Calculated properties

With LDA, we obtain for wurtzite GaN with 4.17% Sr and 4.17% Zr on the cation sublattice (cell and ions relaxed to zero stress, one Ga44Sr2Zr2N48 SQS cell, single ferroelectric domain) (remark: the same calculation in r2SCAN+rVV10 missed its lab check) a piezoelectric constant d33 of 4.3 pm/V, a piezoelectric constant d31 of -2.1 pm/V, a piezoelectric constant d15 of -4.0 pm/V and a piezoelectric constant d33,f of a clamped film (along c) of 3.02 pm/V. With transition-state theory on ωB97M-V//r2SCAN+rVV10, we obtain for the reaction O-H* + Ru(EtCp)2 → O-Ru(EtCp)* + EtCpH (Ru(EtCp)2 = bis(ethylcyclopentadienyl)ruthenium) at a full inhibitor layer of bis(dimethylamino)dimethylsilane (bound by SiMe2(NMe2)2 + H* → SiC4H12N* + C2H7N; 1.8 per nm²), less one molecule per cell, on amorphous Al2O3 with 7.2 OH per nm² (1.11 nm² cell, gas at 10 Pa) (remark: not checked against measurements; an unconfirmed saddle; one patch of a glass that a learned potential made; the slab has a lower form; with estimated vibrations) a log10 of the net rate per site in s⁻¹, ignoring competing reactions (150 °C) of -13.5, a log10 of the net rate per site in s⁻¹, ignoring competing reactions (250 °C) of -11.0 and a log10 of the net rate per site in s⁻¹, ignoring competing reactions (350 °C) of -9.6. With r²SCAN, we obtain for an In atom (with a share of the trapped electrons; neighbours O at 2.10, 2.21, 2.27, 2.30 and 2.36 Å; nearest metal In at 2.75 Å; 2.64 Å from the defect) at interstitial H (charge -1; as a hydroxyl; nearest metals Zn at 2.6 Å, In at 2.6 Å, Zn at 3.0 Å, In at 3.0 Å and In at 3.2 Å) in amorphous In-Ga-Zn oxide (In:Ga:Zn = 5:1:3) (remark: a learned potential made the glass; it may ionize in a larger cell; metals trap two of the electrons, and in HSE06 such forms are almost never as stable as charge +1; includes a lasting rearrangement of the glass) a gain of s electrons in the atom's sphere (relative to the same atom without the defect) of 0.05. Calculations on an O atom (bonded to 2 In and 2 Zn; to 2 In and 1 Zn without the defect; 2.79 Å from the defect) at interstitial H (charge -1; as H on metal; nearest metals Ga at 1.6 Å, Zn at 2.5 Å, Ga at 2.7 Å, In at 2.9 Å and In at 3.3 Å) in amorphous phase of In-Ga-Zn-O with 1:4:1 cation stoichiometry with r²SCAN (remark: not checked against measurements; a learned potential made the glass; usually not the lowest form at this charge; without the cell's charged background, about 0.2 eV higher per unit of positive charge; with the core hole its sign may differ) yield an initial-state O 1s binding-energy shift (relative to its element's mean in the defect-free film) of 0.08 eV and an initial-state O 1s binding-energy shift (relative to the same atom without the defect) of 0.07 eV. With optB86b-vdW, we obtain for a bilayer of WSSe (Se-W-S from the bottom) on MoSe2 in AbA AcA stacking (stacking listed bottom to top, anions in uppercase, layers strained to a common in-plane lattice constant) (remark: not checked against measurements) an electrostatic potential step (vacuum above minus below) of -696.6 mV. Calculations on bis(ethylbenzene)molybdenum adsorbed on a full inhibitor layer of ethanol (bound by EtOH → C2H5O* + ½ H2; 6.7 per nm²) on clean TiN(100) (simulation cell cross-section 1.78 nm²) with transition-state theory on rev-vdW-DF2//r2SCAN+rVV10 (remark: not checked against measurements; its electronic state is in doubt; with estimated vibrations) yield a log10 of the rate constant of molecular desorption in s⁻¹ (150 °C) of 12.6. With r2SCAN-D4//ωB97X-D3(BJ), we obtain for the gas-phase dissociative ionization e⁻ + ZrCl4(OMe2) → ZrCl4⁺ + Me2O + 2 e⁻ (remark: not checked against measurements) a thermochemical threshold energy at 0 K of 11.77 eV. With transition-state theory on optB88-vdW//r2SCAN+rVV10, we obtain for the reaction O-H* + Ru(EtCp)2 → O-Ru(EtCp)* + EtCpH (Ru(EtCp)2 = bis(ethylcyclopentadienyl)ruthenium) at a full inhibitor layer of benzotriazole (bound by benzotriazole + OH* → C6H4N3* + H2O; 2.1 per nm²), less one molecule per cell, on amorphous SiO2 with 4.1 OH/nm² (surface cell area 1.45 nm², p = 10 Pa) (remark: not checked against measurements; one patch of a glass that a learned potential made; the product can fall back, so it assumes a further step that takes 1 s; the reference layer relaxed to a lower form; the slab has a lower form; with estimated vibrations) a log10 of the net rate per site in s⁻¹, ignoring competing reactions (150 °C) of -11.3, a log10 of the net rate per site in s⁻¹, ignoring competing reactions (250 °C) of -10.1 and a log10 of the net rate per site in s⁻¹, ignoring competing reactions (350 °C) of -8.3. With r2SCAN+rVV10, we obtain for a substrate-free HfO2 film with a thickness of 5 cation layers, cut parallel to the (010) plane of the polar Pca21 crystal (polar axis: c, adsorbates: none) (remark: the same calculation in HSE06 missed its lab check; it may have no barrier to the lower form; only metastable; the k-mesh can miss a band edge) an ionisation energy (from the bulk band edge, face with the higher vacuum level) of 7.84 eV and an ionisation energy (from the bulk band edge, face with the lower vacuum level) of 7.77 eV. Calculations on Au migration by the interstitial mechanism in HfZrO4 in Pc (an ordered alloy, path: the lowest for long-range travel along one line, charge +3) with r²SCAN (remark: depends on the cell's size; a rival form or path lies close; not checked against measurements) yield a migration barrier at a hydrostatic volume change of -1.5% of 1.808 eV, a migration barrier at a hydrostatic volume change of +1.5% of 1.931 eV, a migration barrier at -2% biaxial strain in the (001) plane of 1.485 eV, a migration barrier at +2% biaxial strain in the (001) plane of 2.286 eV, a migration barrier at -1% strain under uniaxial stress along [100] of 1.781 eV and a migration barrier at +1% strain under uniaxial stress along [100] of 1.960 eV. Calculations on Al(C2H5)(CH3)* dissociation to Al(CH3)* + C2H5* on Al3Ti(110)-Al with optB88-vdW//rev-vdW-DF2 (remark: this method puts whole depositions too far uphill) yield a reaction energy (each species adsorbed separately) of 0.03 eV. Calculations on CpH adsorbed on Sc/Si-terminated ScSi(010) (axes c < a < b) with rev-vdW-DF2 yield a shortest bond from adsorbate C to surface Sc of 2.54 Å and a longest C-C bond length within the adsorbate of 1.55 Å. With LAK + Landauer transport, we obtain for Cu at the Σ9 (114)[1-10] symmetric tilt grain boundary in bcc Mo (substituting for Mo, 2.37 solute atoms per nm²) (remark: the same calculation in r2SCAN missed its lab check on pure metals' clean boundaries; may not be converged) a specific resistance added to the clean boundary's of -0.091 fΩ m², a specific resistance of 0.868 fΩ m², a mean electron reflection probability of 50.7 % and a Landauer conductance per area of 0.5840 ×10¹⁵ S/m². With HISS, we obtain for the H(i)-Pt(Si) associate in diamond cubic Si in Fd-3m, No. 227 (net magnetization 1 μB (q = 0), 0 μB (q = -1)) (remark: the spin is unsure; other motions may carry the capture; the carrier changes its orbital on the way; such barriers missed their lab check, and real ones can be far lower) a Marcus capture barrier (electron capture at charge 0) of 0.26 eV. Calculations on Co migration by the vacancy mechanism in Mo2N in I41/amd (on Mo's site, paired with a vacancy of Mo, rich limits set by the pure elements or spontaneous vacancies, ignoring other compounds) with PBEsol on r2SCAN geometries (remark: the same calculation in r2SCAN missed its lab check; the host's order may not be its lowest; the perfect host can distort, which makes this less sure; may not be converged with the cell's size; a lower path may be missing; diffusion in real samples may be far faster) yield an activation energy of diffusion with equilibrium vacancies (Mo-rich) of 2.87 eV and an activation energy of diffusion with equilibrium vacancies (N-rich) of 2.57 eV. With B2GP-PLYP-D3(BJ)//ωB97X-D3(BJ), we obtain for the gas-phase DEA channel AlH2(SH) + e⁻ → AlH2 + SH⁻ (remark: not checked against measurements) a thermochemical threshold energy at 0 K of 1.89 eV.